DFT results

revTPSS predicts that tetragonal RbKMgSnTe4 (P4222, no. 93) (remark: doubtful: it includes the strain energy of another functional's geometry) has an energy relative to the I222 ordering of 60.04 meV atom⁻¹.